Computed values

crystal & space group & case & method & result \\
\hline
cubic boron arsenide & No. 216 & indium on the boron sublattice at the As-core 90° Shockley partial dislocation, Burgers vector 1/6⟨112⟩, line along ⟨110⟩, glide plane (111), core structure: glide set, with the double-period reconstruction, one defect per 13.5 Å of line & r2SCAN & distance from In to its nearest atom (at the core, charge -2) 2.47 Å; Löwdin charge of In (at the core, charge -2) 0.15 e; distance of its best site from the core's centre (charge -2) 3.3 Å; excess Voronoi volume of its best site in the clean core (charge -2) 9.9 % \\
cubic palladium & No. 225 & substitutional In (Pd site) at the 1/2⟨110⟩ dislocation of edge character, slip vector 1/2⟨110⟩ on (111), line sense along ⟨112⟩, one defect per 9.5 Å of dislocation length & PBEsol & distance from In to its nearest atom (in the bulk) 2.76 Å; Löwdin charge of In (in the bulk) -0.56 e \\